At the r²SCAN level, I on Si's site in diamond cubic Si (Fd-3m) (charge +2, 1 unpaired electron) shows an I self-force constant along the softest principal axis of 3.5 eV/Å², an on-site IFC of I (intermediate axis) of 3.5 eV/Å² and a largest eigenvalue of the on-site force-constant matrix of I of 4.4 eV/Å².